Calculated properties

C<sub>3</sub>SiTa<sub>4</sub> (space group Pm-3m) was studied in DFT-PBEsol (remark: doubtful: it includes the strain energy of another functional's geometry), where its energy of mixing from TaC and TaSi in the Fm-3m structure equals 373.6 meV/atom.